First-principles data

pristine TiN(100), reaction [CH3O3S]* + Mo(CO)6 → [CH3O3S]Mo(CO)5* + CO at a full inhibitor layer of methanesulfonic acid (bound by MeSO3H → CH3SO3* + ½ H2; 5.6 per nm²), 1.78 nm² periodic slab, gas held at 10 Pa / transition-state theory on rev-vdW-DF2//r2SCAN+rVV10 (remark: not checked against measurements; with estimated vibrations) / activation energy of the reaction from the adsorbed state, from the local Arrhenius slope at 250 °C: 1.46 eV / log10[k(250 °C)/s⁻¹] for the adsorbed precursor state reacting: -3.4 / decadic logarithm of the reverse reaction rate constant, k in s⁻¹, at 250 °C: 9.3 / log10 of the reaction probability per surface collision at 250 °C: -18.2
hydroxylated rutile SnO2(110) carrying 4.7 terminal OH per nm² and 4.7 bridging OH per nm², reaction O-H* + MoO2Cl2 → O-MoO2Cl* + HCl, 1.29 nm² periodic slab, gas held at 10 Pa / transition-state theory on optB88-vdW//r2SCAN+rVV10 (remark: r2SCAN+rVV10 missed its lab check on sticking probabilities; sensitive to the slab's thickness) / activation energy of the reaction from the adsorbed state, from the local Arrhenius slope at 250 °C: 0.61 eV / log10[k(250 °C)/s⁻¹] for the adsorbed precursor state reacting: 7.5 / decadic logarithm of the reverse reaction rate constant, k in s⁻¹, at 250 °C: 9.6 / log10 of the reaction probability per surface collision at 250 °C: -2.7
Cu2O(100) with 5.6 bridging OH per nm² (a model of copper's native oxide), carrying the product of O-H* + Ru(acac)2(CO)2 → O-Ru(acac)(CO)2* + Hacac, reaction Ru(acac)(CO)2* + H2 → RuH(CO)2* + Hacac, 1.43 nm² periodic slab, gas held at 10 Pa / transition-state theory on rev-vdW-DF2//r2SCAN+rVV10 (remark: not checked against measurements; a lower path may exist; the precursor's own reaction is doubtful; the reference surface relaxed to a lower form; the surface rearranged as it relaxed) / activation energy of the reaction from the adsorbed state, from the local Arrhenius slope at 250 °C: 1.26 eV / log10[k(250 °C)/s⁻¹] for the adsorbed precursor state reacting: 0.5 / decadic logarithm of the reverse reaction rate constant, k in s⁻¹, at 250 °C: -0.4 / log10 of the reaction probability per surface collision at 250 °C: -10.9
amorphous SiO2 with 4.1 OH per nm², reaction RuCpEt(CO)2 → Ru(C5H5)Et(CO)* + CO (RuCpEt(CO)2 = dicarbonyl(cyclopentadienyl)(ethyl)ruthenium) at a full inhibitor layer of acetic acid (bound by AcOH + OH* → C2H3O2* + H2O; 3.4 per nm²), 1.45 nm² cell, gas at 10 Pa / transition-state theory on HSE06-D3(BJ)//r2SCAN+rVV10 (remark: not checked against measurements; an unconfirmed saddle; one patch of a glass that a learned potential made; the slab has a lower form; with estimated vibrations) / activation energy of the reaction from the adsorbed state, from the local Arrhenius slope at 250 °C: 2.29 eV / log10[k(250 °C)/s⁻¹] for the adsorbed precursor state reacting: -8.9 / decadic logarithm of the reverse reaction rate constant, k in s⁻¹, at 250 °C: 10.4 / log10 of the reaction probability per surface collision at 250 °C: -20.7
amorphous Ta2O5 surface bearing 4.7 OH groups per nm², reaction [C4H10O3P]* + Ru(tmm)(CO)3 → [C4H10O3P]Ru(tmm)(CO)2* + CO (Ru(tmm)(CO)3 = tricarbonyl(trimethylenemethane)ruthenium) at a full inhibitor layer of butylphosphonic acid (bound by BuPO3H2 + OH* → PC4H10O3* + H2O; 4.7 per nm²), 1.27 nm² periodic slab, gas held at 10 Pa / transition-state theory on HSE06-D3(BJ)//r2SCAN+rVV10 (remark: not checked against measurements; a higher saddle may lie on the way; from a constrained structure, not a true saddle; one patch of a glass that a learned potential made; the slab has a lower form; with estimated vibrations) / activation energy of the reaction from the adsorbed state, from the local Arrhenius slope at 250 °C: 2.91 eV / log10[k(250 °C)/s⁻¹] for the adsorbed precursor state reacting: -15.2 / decadic logarithm of the reverse reaction rate constant, k in s⁻¹, at 250 °C: 9.5 / log10 of the reaction probability per surface collision at 250 °C: -29.0
clean Cu(111), reaction [C4H7O2]* + HfCl4 → Cl* + [C4H7O2]HfCl3* at a full inhibitor layer of butanoic acid (bound by nPrCOOH → C4H7O2* + ½ H2; 6.1 per nm²), 1.48 nm² periodic slab, gas held at 10 Pa / transition-state theory on optB88-vdW//r2SCAN+rVV10 (remark: not checked against measurements; from a constrained structure, not a true saddle; the top may be a constrained point on the way into the layer; with estimated vibrations) / activation energy of the reaction from the adsorbed state, from the local Arrhenius slope at 250 °C: 1.80 eV / log10[k(250 °C)/s⁻¹] for the adsorbed precursor state reacting: -4.6 / decadic logarithm of the reverse reaction rate constant, k in s⁻¹, at 250 °C: 2.3 / log10 of the site-normalised forward rate (s⁻¹) at 250 °C, reverse step neglected: -13.2
hydroxylated monoclinic ZrO2(-111), with 4.5 bridging OH per nm², carrying the product of O-H* + Ru(cymene)(chd) → O-Ru(cymene)(chd·H)*, reaction Ru(cymene)(chd·H)* + H2 → RuH(cymene)* + chd·H2, 1.33 nm² cell, gas at 10 Pa / transition-state theory on ωB97M-V//r2SCAN+rVV10 (remark: not checked against measurements; a lower path may exist) / activation energy of the reaction from the adsorbed state, from the local Arrhenius slope at 250 °C: 1.04 eV / log10[k(250 °C)/s⁻¹] for the adsorbed precursor state reacting: 2.6 / decadic logarithm of the reverse reaction rate constant, k in s⁻¹, at 250 °C: 8.0 / log10 of the reaction probability per surface collision at 250 °C: -11.3
Si(100)-2×1 fully covered by H–Si–Si–NH2 dimers with the same orientation along the row, reaction N-H* + MoO2Cl2 → N-MoO2Cl* + HCl at a full inhibitor layer of butanethiol (bound by BuSH + NH2* → C4H9S* + NH3; 3.4 per nm²), less one molecule per cell,, 1.18 nm² periodic slab, gas held at 10 Pa / transition-state theory on HSE06-D3(BJ)//r2SCAN+rVV10 (remark: not checked against measurements; an unconfirmed saddle; with estimated vibrations) / activation energy of the reaction from the adsorbed state, from the local Arrhenius slope at 400 °C: 1.27 eV / log10[k(400 °C)/s⁻¹] for the adsorbed precursor state reacting: 3.7 / log10 of the reaction probability per surface collision at 400 °C: -4.4
Al2O3 (amorphous, 7.2 surface F per nm²), reaction F* + Hf(MeCp)2Me(OMe) → OMe* + Hf(MeCp)2MeF (Hf(MeCp)2Me(OMe) = methoxo(methyl)bis(methylcyclopentadienyl)hafnium), 2.22 nm² periodic slab, gas held at 10 Pa / transition-state theory on ωB97M-V//r2SCAN+rVV10 (remark: r2SCAN+rVV10 missed its lab check on sticking probabilities; a higher saddle may lie on the way; one patch of a glass that a learned potential made; the slab has a lower form) / activation energy of the reaction from the adsorbed state, from the local Arrhenius slope at 250 °C: 1.23 eV / log10[k(250 °C)/s⁻¹] for the adsorbed precursor state reacting: 0.3 / decadic logarithm of the reverse reaction rate constant, k in s⁻¹, at 250 °C: 7.1 / log10 of the reaction probability per surface collision at 250 °C: -0.1
clean Ru(0001), reaction Rh(acac)3 → C15H20O6Rh* + H* (by C-H scission; Rh(acac)3 = tris(acetylacetonato)rhodium) at a full inhibitor layer of aniline (bound by aniline → C6H6N* + ½ H2; 1.9 per nm²), 1.57 nm² periodic slab, gas held at 10 Pa / transition-state theory on r2SCAN+rVV10 (remark: not checked against measurements; with estimated vibrations) / activation energy of the reaction from the adsorbed state, from the local Arrhenius slope at 250 °C: 0.27 eV / log10 of the first-order pre-exponential factor for reaction of the adsorbed species in s⁻¹ at 250 °C: 9.1 / log10[k(250 °C)/s⁻¹] for the adsorbed precursor state reacting: 6.5 / decadic logarithm of the reverse reaction rate constant, k in s⁻¹, at 250 °C: 5.2 / log10 of the reaction probability per surface collision at 250 °C: -3.5
clean W(110), reaction Hf(NMe2)4 → C8H23HfN4* + H* (by C-H scission; Hf(NMe2)4 = tetrakis(dimethylamido)hafnium) at a full inhibitor layer of (dimethylamino)dimethyl(3,3,3-trifluoropropyl)silane (bound by SiMe2(C2H4CF3)(NMe2) → SiC6H13NF3* + CH3*; 1.3 per nm²), less one molecule per cell,, 1.48 nm² periodic slab, gas held at 10 Pa / transition-state theory on optB88-vdW//r2SCAN+rVV10 (remark: not checked against measurements; with estimated vibrations) / activation energy of the reaction from the adsorbed state, from the local Arrhenius slope at 250 °C: 0.43 eV / log10[k(250 °C)/s⁻¹] for the adsorbed precursor state reacting: 8.9 / decadic logarithm of the reverse reaction rate constant, k in s⁻¹, at 250 °C: 1.5 / log10 of the reaction probability per surface collision at 250 °C: 0.0
amorphous HfO2 with no terminating surface groups, reaction [C6H7N]* + HfCl4 → [C6H7N]·HfCl4* at a full inhibitor layer of aniline (bound by aniline → C6H6N* + H*; 1.7 per nm²), 1.19 nm² periodic slab, gas held at 10 Pa / transition-state theory on rev-vdW-DF2//r2SCAN+rVV10 (remark: not checked against measurements; an unconfirmed saddle; one patch of a glass that a learned potential made; with estimated vibrations) / activation energy of the reaction from the adsorbed state, from the local Arrhenius slope at 250 °C: 1.25 eV / log10[k(250 °C)/s⁻¹] for the adsorbed precursor state reacting: 1.0 / decadic logarithm of the reverse reaction rate constant, k in s⁻¹, at 250 °C: 5.6 / log10 of the site-normalised forward rate (s⁻¹) at 250 °C, reverse step neglected: 1.0
Ge(100)-(2×1) with H-Ge-Ge-H surface dimers (one H per dimer atom), reaction Ge-H* + Hf(NMe2)4 → Ge-Hf(NMe2)3* + HNMe2 (Hf(NMe2)4 = tetrakis(dimethylamido)hafnium), 1.28 nm² periodic slab, gas held at 10 Pa / transition-state theory on HSE06-D3(BJ)//r2SCAN+rVV10 (remark: r2SCAN+rVV10 missed its lab check on sticking probabilities) / activation energy of the reaction from the adsorbed state, from the local Arrhenius slope at 250 °C: 0.32 eV / log10[k(250 °C)/s⁻¹] for the adsorbed precursor state reacting: 9.5 / decadic logarithm of the reverse reaction rate constant, k in s⁻¹, at 250 °C: 10.2 / log10 of the reaction probability per surface collision at 250 °C: -2.3
amorphous Si3N4 with 4.3 NH2 and 4.3 NH per nm², reaction N-H* + Hf(NMe2)4 → N-Hf(NMe2)3* + HNMe2 (Hf(NMe2)4 = tetrakis(dimethylamido)hafnium) at a full inhibitor layer of pinacolborane (bound by HBpin + H* → BC6H12O2* + H2; 1.7 per nm²), less one molecule per cell,, 1.16 nm² cell, gas at 10 Pa / transition-state theory on ωB97M-V//r2SCAN+rVV10 (remark: not checked against measurements; crowded by its periodic images; its edge-sharing tetrahedra may be unusually reactive; one patch of a glass that a learned potential made; the slab has a lower form; with estimated vibrations) / activation energy of the reaction from the adsorbed state, from the local Arrhenius slope at 250 °C: 0.33 eV / log10[k(250 °C)/s⁻¹] for the adsorbed precursor state reacting: 10.0
amorphous MoO3 with 4.1 OH per nm² (a model of molybdenum's native oxide), carrying the product of Ru(chd)(CO)3 → Ru(chd)(CO)2* + CO, reaction Ru(chd)(CO)2* + H2 → RuH(chd)(CO)2* + H* (with that H on an atom that held the fragment), 1.46 nm² periodic slab, gas held at 10 Pa / transition-state theory on HSE06-D3(BJ)//r2SCAN+rVV10 (remark: not checked against measurements; a spin crossing wasn't calculated; its electronic state is in doubt; one patch of a glass that a learned potential made; the precursor's own reaction is doubtful) / activation energy of the reaction from the adsorbed state, from the local Arrhenius slope at 250 °C: 0.27 eV / log10[k(250 °C)/s⁻¹] for the adsorbed precursor state reacting: 9.2 / log10 of the site-normalised forward rate (s⁻¹) at 250 °C, reverse step neglected: 0.7